rev-vdW-DF2 predicts that CH2C(C)C(C)CH2 adsorbed on O-precovered Ru(0001) with 3.9 O atoms per nm² (slab cell with a surface area of 1.02 nm²) (remark: the layer rearranges into a higher form than its reference, and a lower one may exist) has a nearest-neighbour C_ads–Ru_surf distance of 1.96 Å and a longest C-C bond length in the adsorbate of 1.49 Å.